First-principles data

NaFeAlH6 in P312, #149, (0001) face, no spin / r²SCAN+rVV10 / E_surf: 0.56 J/m²
Ag2HgSiS4 in I-42m, #121, (110) face / r2SCAN / E_surf: 0.39 J/m²
Ca2Cu7Al3 in P2/m, (103) surface / r2SCAN / E_surf: 1.32 J/m²
Nb2CuSi2 in P4/mbm, #127, (210) face / r2SCAN / E_surf: 1.91 J/m²
double perovskite La2MgZrO6, (010) face / r²SCAN+rVV10 / E_surf: 1.47 J/m²
AgCuHgGeTe4 in I-4, #82, (112) face / r²SCAN+rVV10 / E_surf: 0.46 J/m²
Fe5Ir in Cmmm, #65, (130) face / r2SCAN / E_surf: 2.65 J/m²
BaZrO3 in Imma, #74, (010) face / r²SCAN+rVV10 / E_surf: 1.36 J/m²
TbMn4Al8 in I4/mmm, #139, (100) face / r2SCAN / E_surf: 1.55 J/m²
Ag2InBSe4 in I-4, #82, (101) face / r2SCAN / E_surf: 0.26 J/m²
Ba2MnCd2As2O2 in I4/mmm, #139, (103) face / r2SCAN / E_surf: 0.67 J/m²
Na3CuO2 in P4_2/mnm, #136, (110) face / r2SCAN / E_surf: 0.42 J/m²
Cu8Ga in I4/mmm, (301) surface / r2SCAN / E_surf: 1.44 J/m²
TlBiF4 in P2_1/m, #11, (011) face / r2SCAN / E_surf: 0.28 J/m²
Ta2O5 in C2, #5, (11-2) face / r2SCAN / E_surf: 0.23 J/m²
LuRu6P4 in P-6m2, #187, (11-21) face / r2SCAN / E_surf: 2.12 J/m²
Tc2PdPt8 in C2/m, #12, (100) face / r2SCAN / E_surf: 1.92 J/m²
dysprosium gallium garnet (Dy3Ga5O12), (100) face / r2SCAN (remark: may be polar) / E_surf: 1.73 J/m²
RbLa2Ti2NbO10 in P4mm, #99, (001) face / r2SCAN (remark: may be polar) / E_surf: 1.07 J/m²
ordered Mg0.5Zn0.5Te0.5S0.5 in P3m1, #156, (11-20) face / r2SCAN / E_surf: 0.38 J/m²
Heusler Co2TiSi, (110) face / r2SCAN / E_surf: 2.42 J/m²
Ba2PdSn6 in Amm2, #38, (104) face / r2SCAN / E_surf: 0.55 J/m²
Sc5Al2O2 in Imma, #74, (101) face / r2SCAN / E_surf: 1.18 J/m²
CaAg2Ga in Pnma, #62, (110) face / r2SCAN / E_surf: 0.87 J/m²